Crystal; Space group; Theory; Remark; Bulk over shear modulus; Longitudinal sound speed [km/s]; Transverse sound speed [km/s]; Mean sound speed [km/s]; Debye temperature [K]; Minimum lattice thermal conductivity [W/(m K)]
Cs2PdAs2; Cmcm; r²SCAN+rVV10; -; 2.18; 2.65; 1.41; 1.58; 146; 0.30
FeRh2Ir9; P4/mmm; r2SCAN meta-GGA; metallic, and in good metals electrons carry most of the heat; 1.69; 5.53; 3.18; 3.53; 437; 1.1
LiCd2GaSe4; I-4; r²SCAN+rVV10; -; 2.75; 3.73; 1.85; 2.07; 210; 0.48
SnVSbO6; P-31c; r²SCAN+U; -; 2.02; 7.32; 4.00; 4.46; 593; 1.7
C10H10Br4MnN2; C2/c; r²SCAN+rVV10; -; 2.85; 3.66; 1.79; 2.01; 260; 0.76
Hf3Ni2RhGa3; P-62m; r2SCAN meta-GGA; metallic, and in good metals electrons carry most of the heat; 2.16; 4.86; 2.60; 2.90; 346; 0.89
Bi6MoO12; R-3; r2SCAN meta-GGA; -; 2.49; 3.47; 1.77; 1.99; 238; 0.63
ReP4; Pbca; r2SCAN meta-GGA; -; 1.30; 7.14; 4.40; 4.85; 576; 1.4
MnAsO4; Cmmm; r²SCAN+U; -; 1.79; 7.45; 4.21; 4.68; 645; 1.9
SrSn5; Immm; r2SCAN meta-GGA; metallic, and in good metals electrons carry most of the heat; 2.08; 3.32; 1.79; 2.00; 193; 0.40
Ca2Ga2Se2S3; P-3m1; r²SCAN+rVV10; -; 1.83; 4.32; 2.43; 2.70; 279; 0.61
Mg(HSeO3)2·4H2O; C2/c; r²SCAN+rVV10; -; 3.05; 4.37; 2.09; 2.35; 322; 1.0
monoclinic Nd4Al2O9; -; r2SCAN meta-GGA; -; 2.07; 6.09; 3.30; 3.68; 444; 1.2
Zn2SnTe4; P-42m; r²SCAN+rVV10; -; 1.82; 3.36; 1.89; 2.10; 198; 0.40
MgNbNi2Sn2; R3m; r2SCAN meta-GGA; metallic, and in good metals electrons carry most of the heat; 2.07; 5.11; 2.77; 3.09; 350; 0.86
tetragonal CsAuI3 perovskite; -; r²SCAN+rVV10; -; 2.28; 2.12; 1.11; 1.24; 108; 0.20
Ba6In2N; Fm-3m; r2SCAN meta-GGA; metallic, and in good metals electrons carry most of the heat; 1.97; 2.63; 1.45; 1.61; 140; 0.26
BaGaF5; P212121; r2SCAN meta-GGA; -; 1.78; 3.98; 2.25; 2.51; 310; 0.82
LaMg3Rh8; R3m; r2SCAN meta-GGA; metallic, and in good metals electrons carry most of the heat; 3.31; 5.05; 2.34; 2.64; 307; 0.83
ErMn6Sn6; P6/mmm; r2SCAN meta-GGA; metallic, and in good metals electrons carry most of the heat; 1.30; 4.04; 2.49; 2.75; 305; 0.70
Ba4GeAs4; P-43n; r²SCAN+rVV10; -; 1.86; 3.72; 2.08; 2.32; 214; 0.42
CaSnN2; Pna21; r2SCAN meta-GGA; -; 2.76; 5.68; 2.81; 3.15; 369; 0.97
Sr6Pt(CN2)2N3; P21212; r2SCAN meta-GGA; -; 2.37; 4.49; 2.33; 2.61; 299; 0.75
Ca2TaIr4Si3; P-4m2; r2SCAN meta-GGA; metallic, and in good metals electrons carry most of the heat; 2.60; 4.80; 2.42; 2.71; 311; 0.80